Calculations on 1,2,4-triazole adsorbed on W(110), with half a layer of O in threefold hollows (2×1) (coverage 0.88 per nm², intact) with rev-vdW-DF2 (remark: at best metastable, as a reacted form is lower in r2SCAN+rVV10) yield a shortest bond from adsorbate N to surface W of 2.25 Å.